We ran r²SCAN ΔSCF on r²SCAN+rVV10 geometries on a surface In atom (bonded to 4 O, and to C of the adsorbate; 1.3 Å below the adsorbate-free surface's top heavy atom) beside intact adsorbed MgCp2 on amorphous InGaZnO4 with 6.9 OH per nm² (coverage 0.86 per nm²) (remark: its lab check passed, but had no case like this; one small patch, and a learned potential made the glass; the surface is metastable, as it has a lower form; partly dissociated, with a bond stretched by over 18%; its calibration, in a metal, may not carry over; a bond of the surface opens) and found that its In 3d5/2 XPS binding energy referred to the vacuum level of the surface before adsorption and calibrated to a single measured peak is 449.35 eV.
When a surface In atom (bonded to 5 O, and to N of the adsorbate; 0.7 Å below the adsorbate-free surface's top heavy atom; one of 2 alike) beside the adsorbed product of the step SiMe3(NMe2) → SiMe3* + NMe2* on adsorbate-free In$_2$O$_3$(111) in the bixbyite structure (coverage 0.56 × 10¹⁴ cm⁻²) is calculated with HSE06 ΔSCF on r²SCAN+rVV10 geometries (remark: its lab check passed, but had no case like this; its calibration, in a metal, may not carry over; the product may have lower forms), the In 3d5/2 XPS binding energy referred to the vacuum level of the surface before adsorption and calibrated to a single measured peak is 449.08 eV.